With harmonic transition-state theory on r2SCAN+rVV10//rev-vdW-DF2, we obtain for the reaction MoCl5* → MoCl4* + Cl* on Mo(110) precovered with 7.1 CH3 per nm² (1.12 nm² cell) (remark: the same calculation in rev-vdW-DF2 missed its lab check on clean surfaces' barriers; the layer rearranges into a higher form than its reference, and a lower one may exist; may be too fast, as any rise to the separated fragments isn't counted) a log10 of the forward rate constant in s⁻¹ (200 °C) of 7.8, a log10 of the forward rate constant in s⁻¹ (300 °C) of 8.7, a log10 of the forward rate constant in s⁻¹ (400 °C) of 9.2 and a log10 of the reaction probability per collision from the gas (300 °C, if the layer doesn't block it) of 0.0.

Calculations on the reaction CH2CHCH2* → CH2CCH2* + H* on Ni-terminated δ-Ni2Si(100) (axes b < a < c) with harmonic transition-state theory on optB88-vdW//rev-vdW-DF2 (remark: the same calculation in rev-vdW-DF2 missed its lab check on barriers) yield a log10 of the forward rate constant in s⁻¹ (200 °C) of -0.1, a log10 of the forward rate constant in s⁻¹ (300 °C) of 2.1, a log10 of the forward rate constant in s⁻¹ (400 °C) of 3.7 and a log10 of the backward rate constant in s⁻¹ (300 °C, per site at unit coverages) of 8.3.

With harmonic transition-state theory on rev-vdW-DF2, we obtain for the reaction NH* + O* → OH* + N* on Co(0001) (remark: this method missed its lab check on barriers) a log10 of the forward rate constant in s⁻¹ (200 °C, per site at unit coverages) of -0.5, a log10 of the forward rate constant in s⁻¹ (300 °C, per site at unit coverages) of 1.9, a log10 of the forward rate constant in s⁻¹ (400 °C, per site at unit coverages) of 3.6 and a log10 of the backward rate constant in s⁻¹ (300 °C, per site at unit coverages) of 4.8.

Calculations on the reaction TiF* → Ti* + F* on Si/Ti-terminated C54-TiSi2(131) (axes a < b < c) with harmonic transition-state theory on rev-vdW-DF2 (remark: this method missed its lab check on barriers) yield a log10 of the forward rate constant in s⁻¹ (200 °C) of -0.1, a log10 of the forward rate constant in s⁻¹ (300 °C) of 2.2, a log10 of the forward rate constant in s⁻¹ (400 °C) of 3.9 and a log10 of the backward rate constant in s⁻¹ (300 °C, per site at unit coverages) of 6.5.

With harmonic transition-state theory on RPBE//rev-vdW-DF2, we obtain for IrI3(ads) → IrI2(ads) + I(ads) on Si-terminated IrSi(011) (axes b < a < c) a log10 of the forward rate constant in s⁻¹ (200 °C) of 9.5, a log10 of the forward rate constant in s⁻¹ (300 °C) of 10.0, a log10 of the forward rate constant in s⁻¹ (400 °C) of 10.3 and a log10 of the backward rate constant in s⁻¹ (300 °C, per site at unit coverages) of 5.2.

Calculations on cyclo[CCCH2CH2CCCH2CH]* → cyclo[CCCH2CHCCCHCH2]* + H* on Rh(211) with harmonic transition-state theory on r2SCAN+rVV10//rev-vdW-DF2 (remark: the same calculation in rev-vdW-DF2 missed its lab check on barriers; the slab's lower magnetic state isn't used) yield a log10 of the forward rate constant in s⁻¹ (200 °C) of 7.0, a log10 of the forward rate constant in s⁻¹ (300 °C) of 8.0, a log10 of the forward rate constant in s⁻¹ (400 °C) of 8.8 and a log10 of the backward rate constant in s⁻¹ (300 °C, per site at unit coverages) of 5.8.

With harmonic transition-state theory on RPBE//rev-vdW-DF2, we obtain for NbI* → Nb* + I* on Si-terminated NbSi2(10-12) a log10 of the forward rate constant in s⁻¹ (200 °C) of 2.1, a log10 of the forward rate constant in s⁻¹ (300 °C) of 3.9 and a log10 of the forward rate constant in s⁻¹ (400 °C) of 5.2.

With harmonic transition-state theory on RPBE//rev-vdW-DF2, we obtain for the reaction Ni(tmeda)Cl2* → NiCl2* + tmeda* on Si-terminated NiSi2(111) (tmeda: tetramethylethylenediamine) (remark: may be bound too weakly, as this method favours another spin; the path may rise further; a lower path, on which other bonds change too, may exist; it probably has a faster way to split; only an estimate, as no saddle converged) a log10 of the forward rate constant in s⁻¹ (200 °C) of 5.7, a log10 of the forward rate constant in s⁻¹ (300 °C) of 6.8, a log10 of the forward rate constant in s⁻¹ (400 °C) of 7.6, a log10 of the backward rate constant in s⁻¹ (300 °C, per site at unit coverages) of 2.5 and a log10 of the reaction probability per collision from the gas (300 °C) of -8.6.

With harmonic transition-state theory on optB88-vdW//rev-vdW-DF2, we obtain for the reaction SiHCl2* → SiHCl* + Cl* on Si-terminated tetragonal MoSi2(112) (remark: the same calculation in rev-vdW-DF2 missed its lab check on barriers; no saddle, as the path falls straight to the products) a log10 of the forward rate constant in s⁻¹ (200 °C) of 9.8, a log10 of the forward rate constant in s⁻¹ (300 °C) of 10.2, a log10 of the forward rate constant in s⁻¹ (400 °C) of 10.6 and a log10 of the backward rate constant in s⁻¹ (300 °C, per site at unit coverages) of 7.6.

Calculations on the reaction CoCp(CO)2* → Co(cyclo[CCHCHCHCH])(CO)2* + H* on Al/Co-terminated CoAl(110) with harmonic transition-state theory on optB88-vdW//rev-vdW-DF2 (remark: the same calculation in rev-vdW-DF2 missed its lab check on barriers; the program warned about an electronic state; it probably has a faster way to split) yield a log10 of the forward rate constant in s⁻¹ (200 °C) of 10.0, a log10 of the forward rate constant in s⁻¹ (300 °C) of 10.4 and a log10 of the forward rate constant in s⁻¹ (400 °C) of 10.8.

With harmonic transition-state theory on rev-vdW-DF2, we obtain for the reaction Al(CH3)3Cl* → Al(CH3)3* + Cl* on Al-terminated Al3Ta(110) (remark: this method missed its lab check on barriers; only an estimate, as no saddle converged) a log10 of the forward rate constant in s⁻¹ (200 °C) of 9.7, a log10 of the forward rate constant in s⁻¹ (300 °C) of 10.4, a log10 of the forward rate constant in s⁻¹ (400 °C) of 10.8 and a log10 of the backward rate constant in s⁻¹ (300 °C, per site at unit coverages) of 8.3.

With harmonic transition-state theory on r2SCAN+rVV10//rev-vdW-DF2, we obtain for the reaction Ru(PhEt)(chd)* + O* → Ru(cyclo[C(CHCH3)CHCHCHCHCH])(chd)* + OH* on Ru(0001) precovered with 7.5 O per nm² (1.59 nm² cell, PhEt: ethylbenzene, chd: 1,3-cyclohexadiene) (remark: the same calculation in rev-vdW-DF2 missed its lab check on clean surfaces' barriers; may be too fast, as any rise to the separated fragments isn't counted) a log10 of the forward rate constant in s⁻¹ (200 °C, per site at unit coverages) of -4.8, a log10 of the forward rate constant in s⁻¹ (300 °C, per site at unit coverages) of -1.5 and a log10 of the forward rate constant in s⁻¹ (400 °C, per site at unit coverages) of 0.8.

Calculations on AlH2Cl* → AlH2* + Cl* on the Al-terminated Al3Ti(110) surface with harmonic transition-state theory on optB88-vdW//rev-vdW-DF2 (remark: the same calculation in rev-vdW-DF2 missed its lab check on barriers) yield a log10 of the forward rate constant in s⁻¹ (200 °C) of 9.6, a log10 of the forward rate constant in s⁻¹ (300 °C) of 10.2, a log10 of the forward rate constant in s⁻¹ (400 °C) of 10.6, a log10 of the backward rate constant in s⁻¹ (300 °C, per site at unit coverages) of 12.3 and a log10 of the reaction probability per collision from the gas (300 °C) of 0.0.

Calculations on the reaction SiHI3* → SiHI2* + I* on Ru/Si-terminated CsCl-type RuSi(110) with harmonic transition-state theory on r2SCAN+rVV10//rev-vdW-DF2 (remark: the same calculation in rev-vdW-DF2 missed its lab check on barriers; it probably has a faster way to split; DFT didn't follow the whole path) yield a log10 of the forward rate constant in s⁻¹ (200 °C) of 11.6, a log10 of the forward rate constant in s⁻¹ (300 °C) of 11.8, a log10 of the forward rate constant in s⁻¹ (400 °C) of 11.9, a log10 of the backward rate constant in s⁻¹ (300 °C, per site at unit coverages) of -5.7 and a log10 of the reaction probability per collision from the gas (300 °C) of 0.0.

With harmonic transition-state theory on r2SCAN+rVV10//rev-vdW-DF2, we obtain for the reaction CH3NC(CH3)NCH* + O* → CH3NC(CH3)NC* + OH* on Ni(111) (remark: the same calculation in rev-vdW-DF2 missed its lab check on barriers) a log10 of the forward rate constant in s⁻¹ (200 °C, per site at unit coverages) of 0.9, a log10 of the forward rate constant in s⁻¹ (300 °C, per site at unit coverages) of 3.1, a log10 of the forward rate constant in s⁻¹ (400 °C, per site at unit coverages) of 4.7 and a log10 of the backward rate constant in s⁻¹ (300 °C, per site at unit coverages) of 1.1.

With harmonic transition-state theory on RPBE//rev-vdW-DF2, we obtain for the loss of SiCl2 from cyclo[C(CH2CH3)(SiCl2)CHCHCHCH](a) to give EtCp(a) + SiCl2(a) on CoSi2 (Si-terminated (111) surface) a log10 of the forward rate constant in s⁻¹ (200 °C) of 9.0, a log10 of the forward rate constant in s⁻¹ (300 °C) of 10.0, a log10 of the forward rate constant in s⁻¹ (400 °C) of 10.6 and a log10 of the backward rate constant in s⁻¹ (300 °C, per site at unit coverages) of 2.9.

With harmonic transition-state theory on optB88-vdW//rev-vdW-DF2, we obtain for the reaction of adsorbed MoO2(NH) to form adsorbed MoO(OH)N at the molybdenum/nitrogen-terminated (001) face of beta-phase Mo2N (remark: the same calculation in rev-vdW-DF2 missed its lab check on barriers) a log10 of the forward rate constant in s⁻¹ (200 °C) of -5.3, a log10 of the forward rate constant in s⁻¹ (300 °C) of -2.1, a log10 of the forward rate constant in s⁻¹ (400 °C) of 0.1 and a log10 of the backward rate constant in s⁻¹ (300 °C) of 0.6.

Calculations on the reaction NH2NH* → NHNH* + H* on Cu(111) with harmonic transition-state theory on r2SCAN+rVV10//rev-vdW-DF2 (remark: the same calculation in rev-vdW-DF2 missed its lab check on barriers) yield a log10 of the forward rate constant in s⁻¹ (200 °C) of -1.2, a log10 of the forward rate constant in s⁻¹ (300 °C) of 1.4, a log10 of the forward rate constant in s⁻¹ (400 °C) of 3.3 and a log10 of the backward rate constant in s⁻¹ (300 °C, per site at unit coverages) of 5.0.

Calculations on the surface reaction HCHO_ads → HCO_ads + H_ads on single-crystal Ir(211) with harmonic transition-state theory on rev-vdW-DF2 (remark: this method missed its lab check on barriers) yield a log10 of the forward rate constant in s⁻¹ (200 °C) of 12.1, a log10 of the forward rate constant in s⁻¹ (300 °C) of 12.3, a log10 of the forward rate constant in s⁻¹ (400 °C) of 12.4, a log10 of the backward rate constant in s⁻¹ (300 °C, per site at unit coverages) of 5.4 and a log10 of the reaction probability per collision from the gas (300 °C) of 0.0.

Calculations on the elementary step CH2NH* → CH2* + NH* on θ-CuAl2(001) with Al termination with harmonic transition-state theory on rev-vdW-DF2 (remark: this method missed its lab check on barriers) yield a log10 of the forward rate constant in s⁻¹ (200 °C) of -0.4, a log10 of the forward rate constant in s⁻¹ (300 °C) of 2.1, a log10 of the forward rate constant in s⁻¹ (400 °C) of 3.9, a log10 of the backward rate constant in s⁻¹ (300 °C, per site at unit coverages) of -7.3 and a log10 of the reaction probability per collision from the gas (300 °C) of 0.0.

With harmonic transition-state theory on r2SCAN+rVV10//rev-vdW-DF2, we obtain for the elementary step *Al(CH3CH(CH2)CH3)2Cl → *Al(CH3CH(CH2)CH3)Cl + *CH3CH(CH2)CH3 over the Al–Rh-terminated RhAl (110) facet (remark: the same calculation in rev-vdW-DF2 missed its lab check on barriers; an adsorbate has partly split) a log10 of the forward rate constant in s⁻¹ (200 °C) of 6.3, a log10 of the forward rate constant in s⁻¹ (300 °C) of 7.5 and a log10 of the forward rate constant in s⁻¹ (400 °C) of 8.3.

With harmonic transition-state theory on r2SCAN+rVV10//rev-vdW-DF2, we obtain for the reaction Al(C2H5)2(EtCp)* → Al(C2H5)(EtCp)* + C2H5* on Al/Ni-terminated NiAl(110) (remark: the same calculation in rev-vdW-DF2 missed its lab check on barriers; a bond is so stretched that an adsorbate may be little more than its pieces; the path may not begin at the reactant's pose) a log10 of the forward rate constant in s⁻¹ (200 °C) of 7.9, a log10 of the forward rate constant in s⁻¹ (300 °C) of 8.7 and a log10 of the forward rate constant in s⁻¹ (400 °C) of 9.2.

With harmonic transition-state theory on r2SCAN+rVV10//rev-vdW-DF2, we obtain for cleavage of adsorbed cyclo[CH(SiCl)CHCHCHCH] into adsorbed cyclopentadienyl and adsorbed SiCl on the Si-terminated Mo3Si(110) surface (remark: the same calculation in rev-vdW-DF2 missed its lab check on barriers; the barrier may be far too high, as the path may not begin at the reactant's lowest pose) a log10 of the forward rate constant in s⁻¹ (200 °C) of 4.8, a log10 of the forward rate constant in s⁻¹ (300 °C) of 6.4, a log10 of the forward rate constant in s⁻¹ (400 °C) of 7.6 and a log10 of the backward rate constant in s⁻¹ (300 °C, per site at unit coverages) of 6.1.

Calculations on SiH2F* → SiH2* + F* on the Si-terminated Mo5Si3(110) surface with harmonic transition-state theory on optB88-vdW//rev-vdW-DF2 (remark: the same calculation in rev-vdW-DF2 missed its lab check on barriers) yield a log10 of the forward rate constant in s⁻¹ (200 °C) of 0.3, a log10 of the forward rate constant in s⁻¹ (300 °C) of 2.5, a log10 of the forward rate constant in s⁻¹ (400 °C) of 4.0 and a log10 of the backward rate constant in s⁻¹ (300 °C, per site at unit coverages) of 6.8.

With harmonic transition-state theory on optB88-vdW//rev-vdW-DF2, we obtain for the reaction star-C4* → CCC* + C* on Al/Sc-terminated Al3Sc(111) (star-C4: three bare carbon atoms around a fourth) (remark: the same calculation in rev-vdW-DF2 missed its lab check on barriers) a log10 of the forward rate constant in s⁻¹ (200 °C) of -5.8, a log10 of the forward rate constant in s⁻¹ (300 °C) of -2.4 and a log10 of the forward rate constant in s⁻¹ (400 °C) of 0.0.

With harmonic transition-state theory on optB88-vdW//rev-vdW-DF2, we obtain for the reaction TaNCl2* → TaNCl* + Cl* on N-terminated ε-TaN(10-11) (remark: the same calculation in rev-vdW-DF2 missed its lab check on barriers; no saddle, as the path falls straight to the products) a log10 of the forward rate constant in s⁻¹ (200 °C) of 8.5, a log10 of the forward rate constant in s⁻¹ (300 °C) of 9.2, a log10 of the forward rate constant in s⁻¹ (400 °C) of 9.7 and a log10 of the backward rate constant in s⁻¹ (300 °C, per site at unit coverages) of 8.3.

Calculations on the reaction SiHCl2* → SiHCl* + Cl* on Ni/Si-terminated NiSi(111) with harmonic transition-state theory on rev-vdW-DF2 (remark: this method missed its lab check on barriers) yield a log10 of the forward rate constant in s⁻¹ (200 °C) of 9.9, a log10 of the forward rate constant in s⁻¹ (300 °C) of 10.4, a log10 of the forward rate constant in s⁻¹ (400 °C) of 10.8 and a log10 of the backward rate constant in s⁻¹ (300 °C, per site at unit coverages) of 5.5.

Calculations on the reaction CH3NH2* → CH3* + NH2* on Si-terminated HfSi(210) (axes b < c < a) with harmonic transition-state theory on optB88-vdW//rev-vdW-DF2 (remark: the same calculation in rev-vdW-DF2 missed its lab check on barriers) yield a log10 of the forward rate constant in s⁻¹ (200 °C) of -8.6, a log10 of the forward rate constant in s⁻¹ (300 °C) of -4.9, a log10 of the forward rate constant in s⁻¹ (400 °C) of -2.3, a log10 of the backward rate constant in s⁻¹ (300 °C, per site at unit coverages) of -3.9 and a log10 of the reaction probability per collision from the gas (300 °C) of -8.6.

Calculations on the surface reaction NH3(ads) + O(ads) → NH2(ads) + OH(ads) on γ-TiAl(110), Al-terminated with harmonic transition-state theory on r2SCAN+rVV10//rev-vdW-DF2 (remark: the same calculation in rev-vdW-DF2 missed its lab check on barriers; the surface itself rearranges; a lower minimum lies just before the saddle; the slab's lower magnetic state isn't used) yield a log10 of the forward rate constant in s⁻¹ (200 °C, per site at unit coverages) of -1.7, a log10 of the forward rate constant in s⁻¹ (300 °C, per site at unit coverages) of 0.7 and a log10 of the forward rate constant in s⁻¹ (400 °C, per site at unit coverages) of 2.3.

With harmonic transition-state theory on RPBE//rev-vdW-DF2, we obtain for the loss of one ligand from Hf(N(CH3)2)4* to form Hf(N(CH3)2)3* and N(CH3)2* on hafnium/nitrogen-terminated HfN(100) (remark: the program warned about an electronic state) a log10 of the forward rate constant in s⁻¹ (200 °C) of 7.1, a log10 of the forward rate constant in s⁻¹ (300 °C) of 8.1, a log10 of the forward rate constant in s⁻¹ (400 °C) of 8.9, a log10 of the backward rate constant in s⁻¹ (300 °C, per site at unit coverages) of -0.9 and a log10 of the reaction probability per collision from the gas (300 °C) of -14.6.